DFT results

rev-vdW-DF2//r²SCAN+rVV10 gives the reaction AsH3(g) → AsH2* + H* (dissociative adsorption) at two top atoms that surface each other across a trough (bare Si and bare Si) on otherwise hydrogen-terminated Si(110) surface (lateral cell area of 1.25 nm²) (remark: not checked against measurements) an adsorption energy before reaction, E(adsorbed) − E(separated) of -0.25 eV and an E<sub>rxn</sub> (product vs. separated reactants) of -2.61 eV. ωB97M-V//r²SCAN+rVV10 with a CCSD(T) cluster correction predicts that the etch step (*O)3SiF + H2O(g) → (*O)2SiF(OH) + *OH (H2O breaking the Si-O back bond) on hydroxylated (101) surface of α-cristobalite SiO<sub>2</sub> with 4.9 single silanol groups nm⁻² (A = 1.63 nm² per surface cell) (remark: not checked against measurements) has an E<sub>ads</sub> of the reactant prior to reaction (more negative = stronger binding) of -0.63 eV and a product energy with respect to the separated reactants of 0.52 eV.